Compound	Space group	Method	dE_g/dP [meV/GPa]	Calculated band gap volume deformation potential [eV]	Calculated aV (lowest direct gap) [eV]	Bulk modulus [GPa]
C12H8Ag2N4	C2/c	r2SCAN+rVV10	-140	3.30	1.99	23.6
Ba2ZnS3	Pnma	r2SCAN+rVV10	-30.8	1.53	1.53	49.7